Calculated properties

r2SCAN+rVV10 predicts that In2Te3 (space group Cc) has a hole effective mass in the heaviest direction of 2.92 m_e, an energy separation to the next band at the valence band maximum of 0.33 eV, a smallest vertical gap to the next band up among states near the conduction band edge of 0.06 eV and a smallest energy separation to the next band among states near the valence band maximum of 0.25 eV. When In2Te3 (α, F-43m) is measured, the hole mass is 1.23 m_e. DFT (r2SCAN) predicts that AcPt2 (space group P6/mmm) has a calculated density of 13.89 g/cm³, a cohesive energy per atom of 6.08 eV atom⁻¹ and a N(EF) of 1.078 per eV per atom. r2SCAN+rVV10 predicts that Nb3RhH (space group P4_2/mmc) has a highest zone-centre vibrational wavenumber excluding the longitudinal-optical (LO) shift of 1741 cm-1, a minimum optical vibrational frequency of 85 cm-1 and a vibrational frequency of hydrogen moving in phase with its own copies of 1411 cm-1. DFT (r2SCAN) gives LiDyTi2O6 (space group R3) a total (electronic + ionic) dielectric constant of 40.0. r2SCAN+rVV10 gives BaS2 (space group I4/mcm) a ΔEf of -1.67 eV atom⁻¹. DFT (r2SCAN) gives Y5Se7 (space group C2/m) a magnetic moment per atom of 0.00 μB/atom. rev-vdW-DF2 predicts that KBiTe2 (space group I41/amd) has a calculated density of 5.83 g/cm³. r2SCAN, averaged at 300 K gives Sr2CdSi2O7 (space group P-42_1m) a direction-averaged hole mass of 3.29 m_e. a learned potential, on a structure that the potential relaxed and DFT didn't gives Mg5Ga3 (space group I4/mcm) a mean atomic volume of the structure optimised with a machine-learned potential and not with DFT of 20.35 A^3/atom, a ΔEf with both energy and relaxation from an ML potential instead of DFT of -0.097 eV atom⁻¹ and a MLIP energy above competing phases (MLIP-relaxed structure, no DFT relaxation) of 39 meV atom⁻¹. DFT (r2SCAN) gives K5HfTe3Cl3 (space group P2_1/m) an ε∞ of 5.04. r2SCAN+rVV10 predicts that CsY(TeO3)2 (space group P-3) has a ΔEf of -1.93 eV atom⁻¹. hybrid DFT (HSE06) predicts that Li14Cd4O9 (space group C2/m) has a calculated band gap Eg of 0.35 eV.